Computed values

[hybrid DFT (HSE06)] Ag2PdO2 in Immm: calculated direct band gap = 2.261 eV
[DFT (r2SCAN)] tetragonal BrCdCl2Rb in P4/mmm, uniaxial strain ∥ [001]: -1%: calculated direct band gap = 2.674 eV
[HSE06+D3(BJ)] triclinic C14H14N4O6 in P-1 (remark: doubtful: the cell isn't fully relaxed): calculated direct band gap = 3.529 eV
[hybrid DFT (HSE06)] monoclinic Ag2CaCl4 in C2/m, constrained to the Ag2CaBr4 lattice: calculated direct band gap = 3.782 eV
[GLLB-SC] orthorhombic O12Sn3SrTi4 in Amm2, uniaxial strain ∥ [010]: -1.5%: calculated direct band gap = 2.354 eV
[HSE06+D3] orthorhombic chlorotrifluoromethane in Cmc2_1, P = 4 GPa: calculated direct band gap = 8.807 eV
[DFT-PBEsol] half-Heusler GePdTi: calculated direct band gap = 1.525 eV
[HSE12] Hf2Zr2S7Se in P3m1, -1% uniaxial strain along [0001]: calculated direct band gap = 2.152 eV
[DD-r²SCANH] monoclinic C8H4N2S2 in P2_1/c: calculated direct band gap = 4.876 eV
[DFT-PBEsol] trigonal Cu2GaO4Sc in P-3m1: calculated direct band gap = 1.532 eV
[hybrid DFT (HSE06)] KHCl2 in R-3m: calculated direct band gap = 6.593 eV, polycrystalline shear modulus in the Voigt-Reuss-Hill approximation = 2.30 GPa, Young's modulus (Voigt–Reuss–Hill average) = 6.47 GPa, C11 = 13.67 GPa, C12 = 8.20 GPa, C13 = 9.90 GPa
[evGW0@PBEsol] triclinic Cd3Hg5O8 in P1: calculated direct band gap = 1.403 eV
[DD-RSH-CAM] trigonal BiCl6KMg in P312, P = 3 GPa: calculated direct band gap = 6.286 eV, median optical excitation energy = 11.45 eV
[DD-r²SCANH] C10H2I2O2S2 in C2/c: calculated direct band gap = 2.105 eV
[hybrid DFT (HSE06)] tetragonal AgAuSe4SiZn in I-4: calculated direct band gap = 1.041 eV
[hybrid DFT (HSE06)] tetragonal Bi3KMg4 in P4/mmm: calculated direct band gap = 0.976 eV